Simulation summary

## GaAs (gallium(III) arsenide), complex formed by a beryllium-on-gallium substitution and an oxygen-on-arsenic substitution (Be(Ga)–O(As)), charge -1, spin 1/2, about Cs symmetry, nucleus: As with 4 Ga at 2.44 to 2.46 Å, 2.46 Å from the atom with the most spin
r²SCAN on HSE06 geometries results
remark: this charge is never the stable one; the isotropic part lacks core polarization; in a test radical the isotropic part was over 25% off the all-electron value
isotropic part of the ⁷⁵As hyperfine interaction: 103 MHz
axial hyperfine interaction parameter b for ⁷⁵As (where A∥ = a + 2b): 18.7 MHz